With ωB97X-D3(BJ), we obtain for the product complex of the gas-phase protolysis Ru(C2H5)Cp(CO)2 + CH3OH → Ru(C2H5)(CH3O)(CO)2 + CpH (singlet) a ΔS(298 K, 1 bar) relative to separated reactants of -176.2 J/(mol K) and a q_Hirshfeld (first reactant fragment) of 0.28 e.
Calculations on the reactant complex of the gas-phase oxidative addition Rh(acac)(CO) + HI → RhH(acac)I(CO) (singlet; acac: acetylacetonate) with ωB97X-D3(BJ) yield a ΔS(298 K, 1 bar) relative to separated reactants of -139.7 J/(mol K) and a q_Hirshfeld (first reactant fragment) of -0.22 e.
Calculations on the product complex for CH₃CH₂OH + Si(OCH₃)(OSiH₃)₃ → CH₃OH + Si(OSiH₃)₃(OCH₂CH₃) in the gas phase (singlet; second reactant: a molecular model of a methoxy group; surface modeled: silica) with ωB97X-D3(BJ) yield a ΔS(298 K, 1 bar) relative to separated reactants of -190.8 J/(mol K) and a q_Hirshfeld (first reactant fragment) of 0.07 e.
Calculations on the reactant complex of the gas-phase protolysis IrCp(CO)2 + HCOOH → Ir(HCOO)(CO)2 + CpH (singlet) with ωB97X-D3(BJ) yield a ΔS(298 K, 1 bar) relative to separated reactants of -155.4 J/(mol K) and a q_Hirshfeld (first reactant fragment) of 0.08 e.
With ωB97X-D3(BJ), we obtain for the reactant complex of the gas-phase ligand exchange Ru(Me-amd)2(CO)2 + Al(CH3)3 → Ru(Me-amd)(CH3)(CO)2 + Al(Me-amd)(CH3)2 (singlet; Me-amd: N,N'-dimethylacetamidinate) a ΔS(298 K, 1 bar) relative to separated reactants of -218.9 J/(mol K) and a q_Hirshfeld (first reactant fragment) of 0.38 e.
With ωB97X-D3(BJ), we obtain for the reactant complex of the gas-phase reaction Ru(tmm)(CO)2 + Si(OH)3(Si(OH)3) → Ru(Si(OH)3)2(tmm)(CO)2 (singlet; second reactant: a molecular model of an oxygen vacancy, which is an Si-Si bond; surface modeled: silica; tmm: trimethylenemethane) a ΔS(298 K, 1 bar) relative to separated reactants of -199.1 J/(mol K), a bond length d_Ru–O of the additional bond between the two reacting species of 2.25 angstrom, a Mayer bond order of the additional Ru–O bond between the two reactants of 0.25 and a q_Hirshfeld (first reactant fragment) of -0.04 e.
With ωB97X-D3(BJ), we obtain for the gas-phase MoOCl₃ + Al(CH₃)₃ ligand-exchange product complex before dissociation into MoO(CH₃)Cl₂ and Al(CH₃)₂Cl (doublet) a ΔS(298 K, 1 bar) relative to separated reactants of -192.4 J/(mol K), a bond length d_Cl–Al of the additional bond between the two reacting species of 2.31 angstrom, a Mayer bond order of the additional Cl–Al bond between the two reactants of 0.56, a q_Hirshfeld (first reactant fragment) of 0.04 e and a net spin population on the first reactant fragment of 0.96.
With ωB97X-D3(BJ), we obtain for the reactant complex of the gas-phase ligand exchange In(CH3)3 + Zn(C2H5)2 → In(C2H5)(CH3)2 + Zn(C2H5)(CH3) (singlet) a ΔS(298 K, 1 bar) relative to separated reactants of -184.4 J/(mol K) and a q_Hirshfeld (first reactant fragment) of -0.08 e.